DFT results

| formula | space group | theory | ordinary index no at 589 nm (E ⊥ c) | RI at 589 nm (along c) |
|---|---|---|---|---|
| KNiAsF6 | P3 | r2SCAN+U shifted to the HSE06 gap | 1.58 | 1.51 |
| CuInF6 | R-3 | r2SCAN shifted to the HSE06 gap | 1.69 | 1.71 |